DFT results

Y3NbRu4 (P4/mmm) by r²SCAN => reflectance dip wavelength 480 nm, reflectance at the local minimum of the reflection spectrum 45 %
Y3CuIn3Ge2 (P-62m) by r²SCAN => reflectance dip wavelength 600 nm, reflectance at the local minimum of the reflection spectrum 49 %
YRuIn3 (Pm-3m) by r²SCAN => reflectance dip wavelength 440 nm, reflectance at the local minimum of the reflection spectrum 43 %
orthorhombic MgScZr₂N₄ (Imma, orthorhombic) by r²SCAN => reflectance dip wavelength 650 nm, reflectance at the local minimum of the reflection spectrum 2 %
rhombohedral La₂NSe (R3̄m, rhombohedral) by r²SCAN => reflectance dip wavelength 620 nm, reflectance at the local minimum of the reflection spectrum 8 %
orthorhombic MnNiPdPt (Pmmm, orthorhombic) by r²SCAN => reflectance dip wavelength 660 nm, reflectance at the local minimum of the reflection spectrum 54 %
tetragonal CaScZn₂ (P4/mmm, tetragonal) by r²SCAN => reflectance dip wavelength 630 nm, reflectance at the local minimum of the reflection spectrum 41 %
orthorhombic CaYCuSi₃ (Fmmm, orthorhombic) by r²SCAN => reflectance dip wavelength 440 nm, reflectance at the local minimum of the reflection spectrum 40 %
rhombohedral ScZr₄Ni₅Sn₅ (R3m, rhombohedral) by r²SCAN => reflectance dip wavelength 530 nm, reflectance at the local minimum of the reflection spectrum 44 %
La2SiAs (Cmcm) by r²SCAN+rVV10 => reflectance dip wavelength 490 nm, reflectance at the local minimum of the reflection spectrum 36 %
tetragonal LaIrGeN (P4/nmm, tetragonal) by r²SCAN => reflectance dip wavelength 620 nm, reflectance at the local minimum of the reflection spectrum 30 %
monoclinic HfSnSe₄ (C2/m, monoclinic) by r²SCAN+rVV10 => reflectance dip wavelength 450 nm, reflectance at the local minimum of the reflection spectrum 26 %
monoclinic Y₆AgTe₅ (C2/m, monoclinic) by r²SCAN+rVV10 => reflectance dip wavelength 460 nm, reflectance at the local minimum of the reflection spectrum 21 %
hexagonal YCu₃Ga₂ (P6₃/mmc, hexagonal) by r²SCAN => reflectance dip wavelength 410 nm, reflectance at the local minimum of the reflection spectrum 39 %
rhombohedral BaCu (R3̄m, rhombohedral) by r²SCAN+rVV10 => reflectance dip wavelength 440 nm, reflectance at the local minimum of the reflection spectrum 36 %
cubic Nd₃Ga (Pm3̄m, cubic) by r²SCAN => reflectance dip wavelength 390 nm, reflectance at the local minimum of the reflection spectrum 46 %
Li6HgSn (R-3m) by r²SCAN => reflectance dip wavelength 440 nm, reflectance at the local minimum of the reflection spectrum 21 %
monoclinic Sr₂Al₂Ge₂P (C2/m, monoclinic) by r²SCAN => reflectance dip wavelength 560 nm, reflectance at the local minimum of the reflection spectrum 39 %
orthorhombic Ti₃NbB₄ (Amm2, orthorhombic) by r²SCAN => reflectance dip wavelength 480 nm, reflectance at the local minimum of the reflection spectrum 43 %
orthorhombic Ca₃AuN (Pnma, orthorhombic) by r²SCAN => reflectance dip wavelength 580 nm, reflectance at the local minimum of the reflection spectrum 12 %
tetragonal Zr₂FeAg (P4/mmm, tetragonal) by r²SCAN => reflectance dip wavelength 390 nm, reflectance at the local minimum of the reflection spectrum 44 %
tetragonal Sc₃CuAu₂ (P4/mmm, tetragonal) by r²SCAN => reflectance dip wavelength 500 nm, reflectance at the local minimum of the reflection spectrum 25 %
AgHg6F12 (R-3) by r²SCAN => reflectance dip wavelength 680 nm, reflectance at the local minimum of the reflection spectrum 1 %
cubic ScMgRhCu (F4̄3m, cubic) by r²SCAN => reflectance dip wavelength 540 nm, reflectance at the local minimum of the reflection spectrum 42 %